Simulation summary

Within r²SCAN+rVV10, bismuth arsenide (R3m) is found to have a G of 26 GPa and a Young's modulus (Y) of 66 GPa.

ScRhSi (Pnma) was studied in PBEsol, where its ρ equals 6.24 g/cm^3, its energy relative to the most stable decomposition products equals -74 meV/atom and its density of states at the Fermi level equals 0.39 per eV per atom.

Rb2PbF6 (P-3m1) was studied in r²SCAN0, where its volume equals 17 Å³ per atom.

Mg$_{2}$HgZnSb$_{4}$(010) (Pc) was studied in r2SCAN, where its valence band maximum below the vacuum level equals 4.8 eV.

Within r2SCAN, Sr$_{2}$BiO$_{4}$ (Pbam) is found to have a bulk elastic modulus of 99 GPa.

IrTaO4 (P-421m) was studied in r2SCAN, where its enthalpy of formation equals -2.1 eV/atom.

Within PBEsol, Ta$_{4}$C$_{3}$SCl (R3m) is found to have a volume of 14 Å³ per atom.

Within r²SCAN+rVV10, MgSb2Te4 (R-3m) is found to have a G of 20 GPa and a Young's modulus (Y) of 49 GPa.